Computed values

InSiTe3 [P-31m, No. 162], nanosheet, 2 ML; DFT-LDA; electron affinity χ 4.8 eV
GaAl6Sb7 [R3m, No. 160], Va_Sb[0] center (site 2 of 7), 42-atom supercell; r²SCAN+rVV10; M_tot per cell 1 μ_B; highest spin magnetic moment among all atomic sites 0.144 μ_B
ordered Cd0.75Hg0.25Se [Pmn21, No. 31]; HSE06 hybrid DFT; E_form -0.7 eV/atom
FrMnBr3 [P63/mmc, No. 194]; HSE06 hybrid DFT (remark: not the ground state); a-axis length 7.863 Å; lattice parameter c 6.621 Å; mass density 4.850 g cm⁻³; average nearest-neighbor distance ⟨dNN⟩ 2.948 Å; closest atom–atom distance 2.702 Å
In5As4Sb [Imm2], (100) surface, 8.7 Å film; HSE06 hybrid DFT; VBM depth below vacuum 5.2 eV
TaAu5 [Amm2]; HSE06 hybrid DFT; N(E) within ~0.2 eV of EF 0.361 states/eV per atom
Fe4Ni5, film with its surfaces parallel to the (100) planes, approximately 11 Å thick, {110} in cubic notation, with ruthenium replacing the outermost iron; mBEEF; N(E) within ~0.2 eV of EF 0.762 states/eV per atom; near-EF spin polarization -55.18 %; highest spin magnetic moment among all atomic sites 3.016 μ_B
TaRuAu [I4mm], Ga substituting for Au, 1 in 9; TPSS; calculated energy separation between the highest filled and lowest empty states 0.000 eV
Ba2TeH2 [I4/mmm]; PBE0; calculated energy band gap 3.1 eV
LuNi4Cd [F-43m]; MGGAC; N(E) within ~0.4 eV of EF 0.739 states/eV per atom
orthorhombic CuGeO3, nanosheet, 2 ML; rVV10 (remark: not the ground state); VBM depth below vacuum 6.4 eV
InGeI3 [Cmcm, No. 63], (110) facet, 8.3 Å thick layer; DFT-LDA (remark: doubtful: it includes the strain energy of another functional's geometry); γ_surf 0.2 J/m²
La3Ni4InGa [Cm, No. 8]; DFT (PBEsol); E_form -0.4 eV/atom
Pt, film with its surfaces parallel to the (10-10) planes, about 10 Å thick, with rhodium in place of the outermost platinum; WC; N(E) within ~0.2 eV of EF 1.760 states/eV per atom
WAl5 [C2/c, No. 15], Mo_W center, 1/6 substitution; SG4 (remark: doubtful: it includes the strain energy of another functional's geometry); ΔE_sub -0.5 eV
Sr5N2S2 [C2/m, No. 12], (110) facet, 13.4 Å thick layer; DFT (PBEsol); electron affinity χ 2.4 eV
Al4N3P [Cmc21, No. 36], O_N center (site 1 of 2), 1/18 substitution; r²SCAN+D4; M_tot per cell 1 μ_B; highest spin magnetic moment among all atomic sites 0.088 μ_B
Sc3Ir2CoSn3 [P-62m, No. 189], Va_Sc[0] center, 27-atom supercell; HSE12s; N(E) within ~0.4 eV of EF 0.339 states/eV per atom; near-EF spin polarization -0.83 %; M_tot per cell 5.365 μ_B; highest spin magnetic moment among all atomic sites 1.919 μ_B
ferroelectric orthorhombic HfO2, F_O center (4-fold site), 1/16 substitution; r2SCAN meta-GGA; a-axis length 5.252 Å; unit-cell edge length b 5.057 Å; lattice parameter c 5.080 Å; average bond length at the dopant site (4 nearest neighbors) 2.278 Å; lattice volume change on a per-atom basis 1.028 %
AgGaSO [I212121]; SevenNet-l3i5 (machine-learned potential); highest Γ-point phonon frequency of the simulation cell 617.6 1/cm; enthalpy of mixing ΔH_mix from the I-42d end members AgGaS2 and AgGaO2 27.51 meV atom⁻¹
Hf2PdCu2 [P4/mbm, No. 127], Cd_Pd center, 1/6 substitution; PET-OMat-S (machine-learned potential); ΔE_sub 1.0 eV
CaScZn4 [F-43m], Hg substituting for Zn, 1 in 16; DFT-LDA; N(E) within ~0.4 eV of EF 0.595 states/eV per atom
β′-TiCu4, (100) facet, 5.8 Å thick layer; DFT (PBEsol); N(E) within ~0.2 eV of EF 0.855 states/eV per atom
KBa3Nb4O12 [P4/mmm, No. 123]; HSE03; N(E) within ~0.4 eV of EF 0.205 states/eV per atom